Crystal & Case & Functional & Remark & Result \\
\hline
amorphous SiO2 with 4.1 OH per nm² & etch step (*O)2SiF2 + HF(g) + NH3(g) → (*O)SiF3 + *OH + NH3(g) (HF breaking the Si-O back bond, with NH3 as the proton's relay; once the site has reacted with 1 HF), at a site where one Si atom starts bonded to F at 1.57, F at 1.58, O at 1.59, O at 1.61 Å, 1.45 nm² cell & rev-vdW-DF2//r2SCAN+rVV10 & not checked against measurements; one patch of a glass that a learned potential made; one site of one small amorphous model; the surface is metastable, as it has a lower form & combined adsorption energy of the two reactant molecules before reaction (negative = exothermic) -1.80 eV; ΔE_rxn (separated reactants → separated products) -0.59 eV; ΔE_rxn (separated reactants → adsorbed products, before desorption) -1.17 eV; ΔE_des of the gaseous product 0.58 eV \\
Si(100)-(2×1) slab fully H-capped at the dimers, one H per dimer atom & etch step (*Si)2(*SiH)SiF + HF(g) + HF(g) → (*Si)2SiF2 + *SiH2 + HF(g) (HF breaking the Si-Si dimer bond, with a second HF as the proton's relay), 1.18 nm² surface cell & r2SCAN+rVV10 & not checked against measurements & combined adsorption energy of the two reactant molecules before reaction (negative = exothermic) -0.73 eV; reaction energy ΔE = E(separated products) − E(separated reactants), best site found -1.59 eV \\
β-Si3N4(0001) with OH and NH coverages of 6.0 and 6.0 nm⁻² & etch step (*N)2(*NH)SiF + HF(g) + NH3(g) → (*N)(*NH)SiF2 + *NH + NH3(g) (HF breaking the Si-N back bond (to *N), with NH3 as the proton's relay), 1.50 nm² surface cell & HSE06-D3(BJ)//r2SCAN+rVV10 with a CCSD(T) cluster correction & not checked against measurements; the surface is metastable, as it has a lower form & combined adsorption energy E_ads of both molecules in the pre-reaction complex (negative if favourable) -1.14 eV; ΔE (separated reactants → separated products) 0.06 eV; ΔE (separated reactants → adsorbed products) -0.31 eV \\